First-principles data

compound & system & method & remark & result \\
\hline
a Si vacancy near the interface of SiO2 on the polar faces of 4H-SiC (model 4) & 3.8 Å into the 4H-SiC from interface 2, the C face, (000-1), of 4H-SiC against SiO2, at a site bonded to 4 C & r2SCAN & one site in one model; the same calculation in HSE06 missed its lab check & effective correlation energy U (charge -2) 0.47 eV; effective correlation energy U (charge -3) 0.48 eV \\
Si vacancy near the interface of SiO2 on Si(001) under 1.5% biaxial tension & 2.1 Å into the Si from interface 1, at a site bonded to 4 Si & HISS & one site in one model; the defect moves or rebonds away from this site; includes a wider rearrangement of the stack; the same calculation in HSE06 missed its lab check & effective correlation energy U (charge +1) 0.05 eV \\
interstitial O2 in low-density a-InGaZnO4 (5.24 g/cm³) & site next to a void, relaxing at q = 0 to triplet O2 with no O–metal bonds & HISS & a learned potential made the glass; not checked against measurements, and a related check on crystals missed; one site in one model; includes a lasting rearrangement of the glass & effective correlation energy U 0.42 eV \\
O_i in a-In-Ga-O (In:Ga = 1:1) & at a site where it rests at charge 0 as a peroxide ion, with O bonded to In at 2.19 Å, In at 2.24 Å, Ga at 2.33 Å, and O bonded to Ga at 1.87 Å, In at 2.36 Å & r2SCAN & a learned potential made the glass; not checked against measurements, and a related check on crystals missed; a single hole may be bound too weakly; one site in one model & effective correlation energy U 0.04 eV \\
an O vacancy near the interface of HfO2/SiO2 on Si(110) & 0.9 Å into the amorphous HfO2 from interface 2, the first interface of SiO2 with HfO2, at a site bonded to 3 Hf & TASK & one site in one model; a lower structure may be missing; the same calculation in HSE06 missed its lab check & effective correlation energy U (charge +1) -0.26 eV \\